Calculations on tetragonal Sc₂FeAl₄Ge₂ [I4/mmm] with GAM yield an average volume per atom of 17 A^3/atom.